DFT results

The band of the symmetric B-H stretch of BH2 bonded to Ge (one mode per cell) at the reacting site after the step BH3(g) → BH2* + H* (at neighbouring atoms of two dimers in one row (bare Si and bare Ge)) on (2×1) reconstruction of clean Si(001) (A_cell = 2.4 nm²) was studied in r2SCAN+rVV10 (remark: the product may have lower forms), where its harmonic wavenumber equals 2576 1/cm, its anharmonic vibrational frequency in the Morse approximation equals 2476 1/cm and its harmonic wavenumber after deuteration (H → D) equals 1861 1/cm.
MoF3 adsorbed on Si-terminated Mo3Si(110) was studied in detailed balance with unit sticking on r2SCAN+rVV10//rev-vdW-DF2 (remark: the same calculation in rev-vdW-DF2 missed its lab check on binding energies), where its log10 of the desorption rate constant in s⁻¹ at 200 °C equals -19.9, its log10 of the desorption rate constant in s⁻¹ at 300 °C equals -13.3 and its log10 of the desorption rate constant in s⁻¹ at 400 °C equals -8.7.
Within r2SCAN+rVV10, an inhibitor layer of benzaldehyde (bound by benzaldehyde → C7H5O* + ½ H2) on bare (111) face of copper (grafting density 0.7 molecules/nm², 1.48 nm² simulation cell) (remark: this layer may not form) is found to have an electron work function of 4.47 eV.
Within PBE0-D3(BJ)//ωB97X-D3(BJ), the gas-phase electron-impact dissociative ionization MoO2Br2 + e⁻ → Br⁺ + MoO2Br + 2e⁻ (remark: not checked against measurements) is found to have a 0 K thermochemical threshold energy of 15.36 eV.
One impact of a neutral 25 eV He atom on two-dimensional MoS2 monolayer (incident along the normal, aimed at a point 0.1 Å from the highest Mo atom, on a line that passes 1.77 Å from S at the top and 1.80 Å from S at the top, slab at 0 K, at the moment of the greatest force on the projectile) was studied in r2SCAN meta-GGA (remark: not checked against measurements; one trajectory, not a mean), where its potential energy U, with U = 0 for the slab at rest and the projectile infinitely far away equals 24.01 eV.
Within rev-vdW-DF2, decomposition of adsorbed Al(CH3)Cl to adsorbed AlCl and adsorbed CH3 on the Mo(321) surface (remark: this method puts whole depositions too far uphill) is found to have a ΔE of reaction with adsorbates at infinite separation of -0.80 eV.
Within DD-r2SCAN, the H_i-H_i complex in zircon (ZrSiO4) (minimum-energy configuration at every charge state) (remark: the pair may not be bound; not checked against measurements) is found to have a defect relaxation volume in charge state -2 at E_F = E_VBM of 6.4 Å^3, a relaxation volume at charge -2, Fermi level at the bottom of the conduction band of -2.2 Å^3, a strain derivative of the defect formation energy, dE_f/dε, for biaxial tension in the (001) plane, q = -2, E_F at the VBM of -87 meV/%, a lowest slope of formation energy vs. tensile strain among defect orientations, uniaxial stress along [100], charge -2, Fermi level at the valence band maximum of -71 meV/% and a max. dE_f/dε over orientations (uniaxial stress ∥ [100], tensile ε > 0, q = -2, E_F = E_VBM) of -12 meV/%.
Within r2SCAN meta-GGA, Ge (Fd-3m) with Al on 1.56% of the Ge sites (6.8×10²⁰ cm⁻³) (periodic array of neutral dopants, at the undoped r2SCAN lattice, no spin-orbit coupling, conduction band edge taken at L) (remark: not checked against measurements) is found to have a Fermi level penetration into the valence band (rigid bands of the pure host, same hole density) of 0.328 eV and a N(E_F) of the undoped host with rigid bands at the same hole concentration of 3.4e+21 per eV per cm³.
Within HSE06 hybrid DFT, Pb on In's site in ZnInGaO4 [R3m] (with the pure elements as reservoirs) (remark: not checked against measurements) is found to have a formation energy ΔE_f with the Fermi level at the center of the bandgap of 1.69 eV, a ground-state defect charge for E_F − E_V = E_g/2 of 1 e, a formation energy E_f of the defect with charge +1 for a Fermi level at the top of the valence band of 0.17 eV and a formation energy E_f of the defect with charge -1 for a Fermi level at the top of the valence band of 5.52 eV.
Within scalar-relativistic Hartree-Fock, the arsenic–zirconium neutral-atom pair in isolation (ΔE = E_pair − ΣE_atom, lowest electronic state identified) (remark: not checked against measurements) is found to have an interatomic potential energy U(r) at r = 0.7 Å of 635.7 eV, an interatomic potential energy U(r) at r = 0.8 Å of 388.0 eV, an interatomic potential energy U(r) at r = 0.9 Å of 249.6 eV, an interatomic potential energy U(r) at r = 1 Å of 164.7 eV, an interatomic potential energy U(r) at r = 1.1 Å of 109.3 eV and an interatomic potential energy U(r) at r = 1.2 Å of 72.77 eV.
Within HSE06 (partly with r2SCAN force constants) + T-matrix and Boltzmann transport, the P_Hf defect in baddeleyite-type hafnium(IV) oxide (charge state -1, off-center P, free-carrier scattering neglected, defect concentration 1×10²⁰ cm⁻³) (remark: the same calculation in r2SCAN missed its lab check on dopants that give free carriers; the defect's scattering is probably a little low; the host's anharmonic force constants fit less well than usual) is found to have an average phonon-defect scattering rate at 1.5 THz due to force-constant changes only of 3.3 ns⁻¹, an average phonon-defect scattering rate at 2 THz due to force-constant changes only of 14 ns⁻¹, an average phonon-defect scattering rate at 3 THz due to force-constant changes only of 66 ns⁻¹, an average phonon-defect scattering rate at 4 THz due to force-constant changes only of 72 ns⁻¹, an average phonon-defect scattering rate at 6 THz due to force-constant changes only of 84 ns⁻¹ and an average phonon-defect scattering rate at 8 THz due to force-constant changes only of 100 ns⁻¹.
WCl5 adsorbed on bare Ru(0001) (1.01 nm² cell, gas at 10 Pa) was studied in transition-state theory on optB88-vdW//r2SCAN+rVV10 (remark: not checked against measurements), where its log10 of the equilibrium site occupancy (fraction of sites) by the intact molecule at 250 °C, neglecting reactions equals 0.0.
The B_O defect in C-type scandium sesquioxide was studied in r2SCAN with HSE06 band edges (remark: the host's gap may be too narrow; the carriers probably lie mostly on the host's atoms), where its (3+/2+) defect level above the top of the valence band equals 3.70 eV and its (3+/2+) defect level below the bottom of the conduction band equals 1.99 eV.
the fcc Rh(111) / L12 Al3Sc(111) junction (from bottom to top, interface supercell of 13:3 surface cells, strain no more than 1.7%, close-packed rows 16° off those of the crystal before) was studied in r2SCAN meta-GGA (remark: this method missed its lab check; an idealized interface; it has moments that may be an artifact), where its W_a for Al3Sc over Rh equals 4.15 J/m^2.
the aqueous-phase hydrolysis of the Si-O linkage by H3O⁺ in the SiF3-OSi(OH)3 cluster representing SiO2 (plus 3 explicit H2O, etchant conc. 1 M, proceeding associatively on a path other than the lowest found) was studied in LC-ωPBE-D3(BJ)/SMD//B3LYP-D4 (remark: this method missed its lab check; probably too high, as the hydronium must stay beside the bond), where its Gibbs free energy barrier at 25 °C (largest rise from the reactants or any preceding minimum) equals 81.1 kJ/mol.
the reaction [WO(C2O4)(OH)2(H2O)] + C2H2O4 ⇌ [WO2(C2HO4)(C2H2O4)(OH)(H2O)] in aqueous solution (ligand, in any protonation state: oxalate) was studied in r2SCAN-D4/SMD//B3LYP-D4 with no outer waters (remark: not checked against measurements, and ωB97M-V/SMD's mean absolute error on binding constants is 8.1 log units), where its log K at 25 °C equals -6.8.
SiI3OC(CH3)(CHC(CH3)(O)) adsorbate on the Si-terminated (111) surface of NiSi2 was studied in RPBE//rev-vdW-DF2 (remark: the same calculation in rev-vdW-DF2 missed its lab check; a lower, chelated state may have been missed), where its adsorption energy E_ads (negative = bound) equals -0.23 eV and its formation energy, gas references CH4, H2O, SiH4, HI and H2 equals 4.20 eV.
Within DFT-LDA, wurtzite-type AlN with charge-balanced vacancy concentrations of 4.17% on the cation sublattice and 4.17% on the N sublattice (stress: 0, cell: Al46N46, polarization switching: homogeneous, path: via layered hexagonal) (remark: not checked against measurements) is found to have an energy barrier to polarisation reversal, ΔE_b of 114.8 meV per formula unit and an energy of the polarization-reversed state with respect to the starting state, for a fixed dopant arrangement of -0.1 meV per formula unit.
Na on Ti's site in amorphous Ti42Si8N50 (mean over sites) was studied in PBEsol on r2SCAN geometries (remark: not checked against measurements; a learned potential made the glass), where its substitutional energy with respect to bulk sodium and bulk titanium equals 2.27 eV.
Within B2GP-PLYP-D3(BJ)//ωB97X-D3(BJ), the gas-phase dissociative ionization e⁻ + MgH(tBu) → MgH⁺ + tBu + 2 e⁻ (remark: not checked against measurements) is found to have a 0 K thermochemical threshold energy of 8.98 eV.
the beryllium–arsenic neutral-atom pair in isolation (most stable electronic state found within the spin-unrestricted approach) was studied in scalar-relativistic r2SCAN, where its net number of unpaired spins at a separation of 0.35 Å equals 1, its net number of unpaired spins at a separation of 0.4 Å equals 1, its net number of unpaired spins at a separation of 0.45 Å equals 1, its net number of unpaired spins at a separation of 0.5 Å equals 1, its net number of unpaired spins at a separation of 0.6 Å equals 1 and its net number of unpaired spins at a separation of 0.7 Å equals 1.
Within DLPNO-CCSD(T)/CBS//B3LYP-D4 plus ωB97M-V/SMD solvation with no outer waters, the aqueous ligand substitution [VO(OH)3] + C6H6O2 → [VO(C6H5O2)(OH)2] + H2O (ligand, in any protonation state: catecholate) (remark: not checked against measurements, and ωB97M-V/SMD's mean absolute error on binding constants is 8.1 log units; a large T1 diagnostic) is found to have a log K at 25 °C of 0.1.
Within harmonic transition-state theory on r2SCAN+rVV10//rev-vdW-DF2, breakdown of Zn(C2H5)2* into Zn(C2H5)* and C2H5* on an Ir(111) surface carrying a preadsorbed Zn layer of 15.5 atoms per nm² (lateral cell area: 1.03 nm²) (remark: the same calculation in rev-vdW-DF2 missed its lab check on clean surfaces' barriers; may be too fast, as any rise to the separated fragments isn't counted) is found to have a log₁₀ of the forward rate constant k_f (s⁻¹) at 200 °C of 11.4, a log₁₀ of the forward rate constant k_f (s⁻¹) at 300 °C of 11.5, a log₁₀ of the forward rate constant k_f (s⁻¹) at 400 °C of 11.6 and a log10 of the reactive sticking coefficient at 300 °C of 0.0.
The Nb_Ge defect in rutile germanium(IV) oxide [P4_2/mnm] (charge +1, atom: O with 2 Ge at 1.89 Å and 1 Nb at 1.97 Å, 2.0 Å from the defect) was studied in r2SCAN ΔSCF (remark: such values missed their lab check), where its O 1s core-level shift relative to the perfect crystal equals 0.44 eV, its initial-state term of ΔE_B(O 1s) (defective minus perfect crystal) equals 0.61 eV and its screening contribution to the O 1s binding-energy shift with respect to the pristine crystal equals -0.17 eV.
H2 adsorbed on a-TiO2 (4.1 OH nm⁻²) with adsorbed Mo(CO)5 formed from Mo(CO)6 by release of CO (surface cell area 1.46 nm², p = 10 Pa) was studied in transition-state theory on rev-vdW-DF2//r2SCAN+rVV10 (remark: not checked against measurements; one patch of a glass that a learned potential made), where its log10 of the equilibrium site occupancy (fraction of sites) by the intact molecule at 250 °C, neglecting reactions equals -7.5.
The reaction C5H13O2Si* + H2 → C5H14O2Si + H* at a full inhibitor layer of trimethoxy(propyl)silane (bound by Si(nPr)(OMe)3 + H* → SiC5H13O2* + CH4O; 2.8 per nm²) on amorphous SiO2 with 4.1 OH per nm² (1.45 nm² cell) was studied in rev-vdW-DF2//r2SCAN+rVV10 (remark: r2SCAN+rVV10 missed its lab check on layers' densities and losses; one patch of a glass that a learned potential made; the slab has a lower form), where its E_TS relative to the separated reactants equals 2.50 eV, its highest barrier measured from an on-path minimum equals 2.47 eV, its final-state energy with products adsorbed, relative to reactants at infinite separation equals 1.53 eV, its reaction energy between isolated reactants and isolated products equals 1.87 eV and its ΔE_des (gaseous product) equals 0.34 eV.
Within scalar-relativistic r2SCAN, the phosphorus–chromium neutral-atom pair in isolation (lowest-lying electronic state obtained) is found to have a HOMO level at 0.5 Å separation of -2.95 eV, a HOMO level at 0.6 Å separation of -4.47 eV, a HOMO level at 0.7 Å separation of -5.13 eV, a HOMO level at 0.8 Å separation of -4.80 eV, a HOMO level at 0.9 Å separation of -3.85 eV and a HOMO level at 1 Å separation of -3.41 eV.
the gas-phase reaction GeF4(OMe2) → GeF4 + Me2O was studied in a collision-limit estimate on ωB97M-V//PBE0-D3(BJ) (remark: not checked against measurements), where its log₁₀ of the upper-bound high-pressure-limit rate coefficient in s⁻¹ at 200 °C equals 12.5.
Within r2SCAN+rVV10, octafluorocyclobutane adsorbed on fluorinated α-Al2O3(0001), with 15.3 bridging F per nm² (molecular adsorption, coverage 0.73 nm⁻²) is found to have a smallest interatomic distance between non-bonded adsorbate F and surface F atoms of 2.77 Å.
The Na_Ga defect in GaAs (gallium monoarsenide) (charge -2, atom: As with 3 Ga at 2.39 Å and 1 Na at 2.60 Å, 2.6 Å from the defect) was studied in PBEsol ΔSCF on r2SCAN geometries (remark: such values missed their lab check; one k-point can split like atoms by about 0.3 eV), where its As 3d core-level shift relative to the perfect crystal equals -1.13 eV.
The reaction O-[C4H12NSi]* + MoO2Cl2 → O-MoO2Cl* + [C4H12NSi]Cl at a full inhibitor layer of bis(dimethylamino)dimethylsilane (bound by SiMe2(NMe2)2 + H* → SiC4H12N* + C2H7N; 3.1 per nm²), less one molecule per cell, on amorphous Ta2O5 with 4.7 OH per nm² (1.27 nm² cell, gas at 10 Pa) was studied in transition-state theory on HSE06-D3(BJ)//r2SCAN+rVV10 (remark: not checked against measurements; one patch of a glass that a learned potential made; the slab has a lower form; with estimated vibrations), where its log10 of the surface reaction rate constant relative to the adsorbed state, k in s⁻¹, T = 400 °C equals 0.9.
Within r2SCAN meta-GGA, interstitial F next to interstitial H in bixbyite In2O3 [Ia-3] (charge 0, C1 symmetry, local vibrational mode: the 6th highest of 6, mostly of atoms other than the defect's H and F) (remark: may lie within the host's longitudinal optical band) is found to have a mode kinetic energy fraction on O at 0.98 Å from the defect's H of 0.31, a fraction of the mode's kinetic energy on a nearby O atom (largest contribution among 3 such atoms) of 0.23, a mode kinetic energy fraction on the 2nd-largest contributor of 3 nearby O atoms of 0.06, a fraction of the mode's kinetic energy on a nearby O atom (3rd largest contribution among 3 such atoms) of 0.05 and a fractional contribution of the defect's hydrogen atom to the kinetic energy of the mode of 0.03.